Calculated properties

At the ωB97M-V//ωB97X-D3(BJ) level, the gas-phase dissociative electron attachment e⁻ + Al(iBu)Cl2 → Al(iBu)Cl + Cl⁻ (remark: not checked against measurements) shows a thermodynamic energy threshold E_thr at 0 K of 1.59 eV.
At the r²SCAN-D4//ωB97X-D3(BJ) level, the gas-phase dissociative ionization e⁻ + SiEt(NMe2) → SiEt + NMe2⁺ + 2 e⁻ (remark: not checked against measurements; a ground state's spin is unsure; the ion is taken intact, though it has a lower isomer) shows a thermodynamic energy threshold E_thr at 0 K of 12.37 eV.
According to ωB97M-V//ωB97X-D3(BJ), the polar dissociation of an isolated GeBr2I2 molecule to GeBrI2⁺ and Br⁻ by electron impact (remark: not checked against measurements) has a thermodynamic energy threshold E_thr at 0 K of 7.45 eV.
At the ωB97M-V//ωB97X-D3(BJ) level, electron-impact cracking of NbI3 gas to NbI2⁺ + I + 2e⁻ (remark: not checked against measurements; includes a large, rough spin-orbit shift) shows a thermodynamic energy threshold E_thr at 0 K of 10.56 eV.
According to PBE0-D3(BJ)//ωB97X-D3(BJ), the PBr2⁻ + H dissociation channel of electron attachment to an isolated PHBr2 molecule (remark: not checked against measurements) has a thermodynamic energy threshold E_thr at 0 K of 1.21 eV.
At the r²SCAN-D4//ωB97X-D3(BJ) level, the gas-phase dissociative electron attachment e⁻ + GaF3(PMe3) → GaF2(PMe3)⁻ (as loosely held pieces) + F (remark: not checked against measurements) shows a thermodynamic energy threshold E_thr at 0 K of 3.69 eV.
According to PBE0-D3(BJ)//ωB97X-D3(BJ), the polar dissociation of an isolated WOF2 molecule to WF2⁺ and O⁻ by electron impact (remark: not checked against measurements) has a thermodynamic energy threshold E_thr at 0 K of 14.39 eV.
According to PBE0-D3(BJ)//ωB97X-D3(BJ), the dissociative (e,2e) reaction of gas-phase OsCl leading to Cl⁺ and atomic Os (remark: not checked against measurements; includes a large, rough spin-orbit shift) has a thermodynamic energy threshold E_thr at 0 K of 16.70 eV.
According to B2GP-PLYP-D3(BJ)//ωB97X-D3(BJ), the gas-phase dissociative ionization e⁻ + InCl(AsH3) → InCl + AsH3⁺ + 2 e⁻ (remark: not checked against measurements) has a thermodynamic energy threshold E_thr at 0 K of 9.86 eV.
At the PBE0-D3(BJ)//ωB97X-D3(BJ) level, the gas-phase dissociative ionization e⁻ + GaCl3(thf) → GaCl2(thf) + Cl⁺ + 2 e⁻ (thf: tetrahydrofuran) (remark: not checked against measurements) shows a thermodynamic energy threshold E_thr at 0 K of 17.39 eV.
At the r²SCAN-D4//ωB97X-D3(BJ) level, the gas-phase dissociative ionization e⁻ + Ru(C2Me2)(CO)4 → Ru(C2Me2)(CO)3⁺ + CO + 2 e⁻ (C2Me2: 2-butyne) (remark: not checked against measurements) shows a thermodynamic energy threshold E_thr at 0 K of 8.53 eV.
According to CCSD(T)//ωB97X-D3(BJ), electron-impact cracking of CoCl(OH) gas to Co(OH)⁺ + Cl + 2e⁻ (remark: not checked against measurements) has a thermodynamic energy threshold E_thr at 0 K of 12.53 eV.
At the B2GP-PLYP-D3(BJ)//ωB97X-D3(BJ) level, the gas-phase electron-impact dissociative ionization BBr3(CO) + e⁻ → Br⁺ + BBr2(CO) + 2e⁻ (remark: not checked against measurements) shows a thermodynamic energy threshold E_thr at 0 K of 14.38 eV.
According to PBE0-D3(BJ)//ωB97X-D3(BJ), the polar dissociation of an isolated PtF3 molecule to PtF2⁺ and F⁻ by electron impact (remark: not checked against measurements) has a thermodynamic energy threshold E_thr at 0 K of 10.34 eV.
At the ωB97M-V//ωB97X-D3(BJ) level, the formation of the BH2⁺/CF3⁻ ion pair in electron collisions with free BH2(CF3) molecules (remark: not checked against measurements) shows a thermodynamic energy threshold E_thr at 0 K of 10.82 eV.
According to r²SCAN-D4//ωB97X-D3(BJ), the gas-phase ion-pair formation e⁻ + ZnCl(Me-amd) → Zn(Me-amd)⁺ + Cl⁻ + e⁻ (Me-amd: N,N'-dimethylacetamidinato) (remark: not checked against measurements) has a thermodynamic energy threshold E_thr at 0 K of 7.71 eV.